First-principles data

PBEsol predicts that PbBPO5 (P3121) (-1.2% biaxial strain in the (10-10) plane) has an optical absorption threshold at 10 per micron of 4.907 eV, a reflectivity at 589 nm of 11.24 %, a n at 589 nm of 2.009, an optical extinction coefficient at a wavelength of 589 nm of 0.000, a n at 193 nm of 2.599 and an optical extinction coefficient at a wavelength of 193 nm of 0.863.
Experimentally, MoSe2 (2H, P63/mmc) at ambient pressure has a refractive index of 3.26 (at 400 nm, Kramers-Kronig reflectivity). mTASK predicts that MoSe2 (P-6m2, hexagonal) (1.5 GPa) has an optical absorption threshold at 10 per micron of 1.946 eV, a reflectivity at 589 nm of 36.48 %, a n at 589 nm of 3.952, an optical extinction coefficient at a wavelength of 589 nm of 0.603, a n at 193 nm of 1.815 and an optical extinction coefficient at a wavelength of 193 nm of 2.226.
TPSS predicts that MgCdAgInS4 (Cm, monoclinic) ([001]–[010] shear strain: +5.4%) has an optical absorption threshold at 10 per micron of 2.934 eV, a reflectivity at 589 nm of 19.69 %, a n at 589 nm of 2.571, an optical extinction coefficient at a wavelength of 589 nm of 0.232, a n at 193 nm of 2.293 and an optical extinction coefficient at a wavelength of 193 nm of 1.374.
r²SCAN gives Bi2Ge2O7 (C2/m, monoclinic) an optical absorption threshold at 10 per micron of 3.994 eV, a reflectivity at 589 nm of 13.88 %, a n at 589 nm of 2.187, an optical extinction coefficient at a wavelength of 589 nm of 0.000, a n at 193 nm of 2.125 and an optical extinction coefficient at a wavelength of 193 nm of 1.332.